Si interstitial near the SiO<sub>2</sub>/Si<sub>3</sub>N<sub>4</sub> interface, 2.4 Å into the amorphous Si3N4 from interface 1, bonded to 2 N + 1 O + 1 Si at charge +2, bonded to 2 N + 1 Si at charge -2 by HISS (remark: one site in one model; includes a wider rearrangement of the stack; the defect moves or rebonds away from this site; its depth differs with its charge; the same calculation in HSE06 missed its lab check) -> 0/-2 CTL referenced to the VBM of amorphous Si<sub>3</sub>N<sub>4</sub> 3.92 eV